DFT results

O4PtSe (space group I-4, no. 82) by SCAN -> reciprocal of the direction-averaged inverse hole effective mass 2.443 m₀
AgPd2Sr2 (space group Immm, no. 71), +1.5% shear strain between [010] and [100] by MACE-MPA-0 (machine-learned potential) -> lowest zone-center optical phonon frequency (negative if imaginary) 64.57 cm^-1
LaLuO6Y2 (space group P3m1, no. 156) by GGA-PBEsol -> low-frequency dielectric constant 21.9
MgHfO3 (space group R3c) by r²SCAN -> bulk elastic modulus 179 GPa
AuIn2 (space group I4/mcm) by HSE -> lowest zone-center optical phonon frequency (negative if imaginary) 38.10 cm^-1
LaAuGa6 (space group P4/mmm), -1% biaxial strain in the (100) plane by r²SCAN -> lowest zone-center optical phonon frequency (negative if imaginary) 48.44 cm^-1
Hf2SSeSn2 (space group P4mm, no. 99) by PET-OMAD-S (machine-learned potential) -> ΔHf -0.79 eV/atom
GaGeMn (space group P4/nmm, no. 129), +1.5% shear strain between [110] and [001] by PET-OMat-S (machine-learned potential) (remark: without LO-TO splitting) -> ω_max(Γ) 261 cm^-1